First-principles data

Mn5Si3C (space group P63/mcm), (0001) surface by r2SCAN => surface energy γ 1.9 J m-2
NiTi6N7 (space group C2/m, no. 12), (010) facet by r2SCAN => surface energy γ 1.5 J m-2
LiAlH4 (space group P2/c, no. 13), (110) facet by r2SCAN => surface energy γ 0.3 J m-2
MnFe3PtB4 (space group P42mc), (111) surface by r2SCAN => surface energy γ 1.9 J m-2
CaCO3 (space group C2221, no. 20), (311) facet by r2SCAN => surface energy γ 0.1 J m-2; vs measured: CaCO3 (R-3c): surface energy 0.23 J/m² (single crystal, solid-vapour)
ThCr2Si2-type SrCo2Si2, (103) facet, spin polarization neglected by r2SCAN => surface energy γ 1.4 J m-2
Fe6BeSi (space group P-6m2, no. 187), (30-31) facet by r2SCAN => surface energy γ 2.2 J m-2
BaHgSnTe4 (space group Fdd2), (131) surface by r2SCAN+rVV10 (remark: may be polar) => surface energy γ 0.4 J m-2